First-principles data

Calculations on Mn5In [#65] with PET-OMat-S (machine-learned potential) (remark: without LO-TO splitting) yield a highest zone-center phonon of 254 cm-1.